Simulation summary

| formula | case | method | remark | mean optical dielectric constant |
|---|---|---|---|---|
| Pr-doped tetragonal (P42/nmc) ZrO$_2$ with Pr on 6.25% of cation sites and compensating vacancies on 1.56% of O sites | stress-free, one quasi-random Zr30Pr2O63 cell | r²SCAN+rVV10 | not checked against measurements | 5.05 |
| Ba-doped tetragonal (P42/nmc) ZrO$_2$ with Ba on 3.12% of cation sites and compensating vacancies on 1.56% of O sites | clamped to the polar phase's (111) plane at +3% biaxial strain, in its own lowest orientation, one quasi-random Zr31BaO63 cell | r2SCAN meta-GGA | not checked against measurements; the tetragonal cell is distorted, and is tetragonal only on average | 4.91 |
| polar orthorhombic (Pca21) Hf0.5Zr0.5O2 with La on 12.5% of the cation sites and Ta on 12.5% of the cation sites | stress-free, one quasi-random Hf12Zr12La4Ta4O64 cell | r²SCAN+rVV10 | not checked against measurements; the polar phase is strongly distorted | 4.86 |
| tetragonal (P42/nmc) Hf0.5Zr0.5O2 with Ce on 3.12% of the cation sites | stress-free, one quasi-random Zr16Hf15CeO64 cell | DFT-LDA | not checked against measurements | 5.50 |